crystal & case & theory & remark & zirconium 3d5/2 ionisation energy referred to the adsorbate-free surface's vacuum level after calibration against a single measured line [eV] \\
\hline
bare (-111) surface of monoclinic ZrO₂ & surface Zr atom (bonded to 6 O, and to N of the adsorbate; 0.8 Å below the adsorbate-free surface's top heavy atom) beside intact adsorbed SiMe3(NHSiMe3), adsorbate coverage of 0.75 per nm² & PBEsol ΔSCF on r²SCAN+rVV10 geometries & its lab check passed, but had no case like this; its calibration, in a metal, may not carry over; at best metastable, as a reacted form is lower; less sure for a transition metal in a compound & 186.33 \\